First-principles data

CaGe2Br6 (R-3m) by rVV10 (remark: without LO-TO splitting) → highest phonon wavenumber at q = 0 (without LO–TO splitting) 251 cm-1
Hf5Cd (P4/mmm), -1% uniaxial strain parallel to [100] by TM → calculated energy band gap 0.0 eV
MgSc2Se2Te2 (P1) by DFT-PBEsol → bulk modulus K 20 GPa
BaIrNiCu (R3m) by MACE-MPA-0 (machine-learned potential) → formation enthalpy -0.1 eV per atom